First-principles data

formula	symmetry	system	lab value	method	remark	result
CsSnFBr2(010)	P21/m	film thickness 10.9 Å	-	r2SCAN	-	electron affinity 2.5 eV
Ca3MgPd8	Cm	neutral palladium vacancy (site 4 of 4), 36-atom cell, μi = μi(pure element)	-	rev-vdW-DF2	doubtful: it includes the strain energy of another functional's geometry	formation energy 1.6 eV
MgZrRhAl	F-43m	Si substituting for Al, 1 in 8	-	HSE06	-	calculated widest gap near the Fermi level 0.878 eV; calculated gap between filled and empty levels 0.000 eV
In2PbF4	I4/mmm	two-dimensional crystal, 2-layer	-	r²SCAN+rVV10	-	electron affinity 3.5 eV
GaAs(100)	P42/mnm	film thickness 10.4 Å	bulk GaAs (F-43m): band gap = 1.42 eV (300 K, bulk)	HSEsol	-	calculated smallest direct gap 1.652 eV
TeAsCl	P3m1	-	-	PET-MAD-S 1.6+D3(BJ) (machine-learned potential)	-	elastic constant C44 15.89 GPa; Poisson's ratio (Hill average) 0.237
Na2LiRhH6	Fm-3m	lead substitutional on lithium, 1/4 substitution	-	LDA	doubtful	net spin moment of the cell 0.369 μB; largest spin moment on one atom 0.047 μB
cubic BaNbO3	-	molybdenum substitutional on niobium, 1/8 substitution	-	HISS	doubtful	net spin moment of the cell 1.5 μB